Computed values

Q: What does r2SCAN+rVV10 give for bis(ethylcyclopentadienyl)ruthenium adsorbed on a full inhibitor layer of aniline (bound by aniline → aniline*; 3.3 per nm²) on amorphous HfO2 with 6.7 F per nm² (1.19 nm² cell) (remark: not checked against measurements; one patch of a glass that a learned potential made; the slab has a lower form)?
A: The molecular adsorption energy (negative if bound) is -0.85 eV.

Q: What does r2SCAN+rVV10 give for bis(ethylcyclopentadienyl)ruthenium adsorbed on a full inhibitor layer of (dimethylamino)trimethylsilane (bound by SiMe3(NMe2) → SiC5H14N* + ½ H2; 2.2 per nm²), less one molecule per cell, on clean Ru(10-10) (cell footprint 0.92 nm²) (remark: not checked against measurements; crowded by its periodic images; its electronic state is in doubt; r2SCAN+rVV10's magnetism here may be an artefact)?
A: The molecular adsorption energy (negative if bound) is -1.43 eV.

Task: estimate the r2SCAN+rVV10 result for Mo(CO)6 adsorbed on a full inhibitor layer of acetylacetone (enol) (bound by Hacac → C5H7O2* + ½ H2; 3.4 per nm²) on bare TiN(100) (1.78 nm² cell) (remark: not checked against measurements; its electronic state is in doubt).
Answer: molecular adsorption energy (negative if bound) -0.39 eV

Q: What does rev-vdW-DF2//r2SCAN+rVV10 give for dicarbonyl(cyclopentadienyl)cobalt adsorbed on a full inhibitor layer of (dimethylamino)trimethylsilane (bound by SiMe3(NMe2) + H* → SiC3H9* + C2H7N; 2.8 per nm²), less one molecule per cell, on amorphous SiO2 with 4.1 OH per nm² (1.45 nm² cell) (remark: not checked against measurements; one patch of a glass that a learned potential made; the slab has a lower form)?
A: The molecular adsorption energy (negative if bound) is -0.59 eV.

Task: estimate the r2SCAN+rVV10 result for tetrakis(dimethylamido)zirconium adsorbed on a full inhibitor layer of aniline (bound by aniline → C6H6N* + ½ H2; 2.7 per nm²) on clean W(110) (cell footprint 1.48 nm²) (remark: not checked against measurements).
Answer: molecular adsorption energy (negative if bound) -1.01 eV

Task: estimate the rev-vdW-DF2//r2SCAN+rVV10 result for (1,3-cyclohexadiene)(methylcyclopentadienyl)iridium adsorbed on a full inhibitor layer of aniline (bound by aniline → C6H6N* + ½ H2; 5.4 per nm²), less one molecule per cell, on bare Cu(111) (1.48 nm² cell) (remark: not checked against measurements).
Answer: molecular adsorption energy (negative if bound) -0.56 eV